Computed values

1. monoclinic Al₄As₇GaIn₃Sb (Pm), (100) in-plane biaxial strain of +3.6%: r2SCAN0 computed band gap 1.4 eV
2. tetragonal Co₃IrMoNi₃ (P-4m2): DFT (r2SCAN) (remark: doubtful) ΔHf 0.1 eV/atom
3. triclinic MgS₂Zn (P1), ordered P1 structure: hybrid DFT (HSE06) computed band gap 3.8 eV
4. hexagonal Al₃CuNiPdZr₃ (P-6), (11-20) in-plane biaxial strain of +0.75%: hybrid DFT (HSE06) average volume per atom 17 Å³/atom